Calculations on an oxygen vacancy defect (VO) in TiZrPb$_2$O$_6$ [P4mm, No. 99] (site 4d at 0.26 0.26 0.35) with DD-RSH-CAM (remark: further charges may be stable) yield an E$_c$ − ε(+1/0) of 0.17 eV.